{"compound": "AlGaSbAs", "space_group": "#160", "system": "neutral native aluminum interstitial (Alᵢ), 28-atom supercell, elemental reference states", "method": "DFT (r2SCAN)", "formation energy [eV]": 2.59}
{"compound": "MoMnBa₂O₆", "space_group": "#139", "system": "neutral barium vacancy (VBa), 30-atom supercell, elemental reference states", "method": "DFT (PBE)", "formation energy [eV]": 4.92}